Computed values

Bi2Pd3S2 in R-3m, No. 166 by PBE → density of states within about 0.2 eV of the Fermi energy 0.444 states/eV per atom
MoTa in R-3m, No. 166 by r²SCAN → density of states within about 0.2 eV of the Fermi energy 0.763 states/eV per atom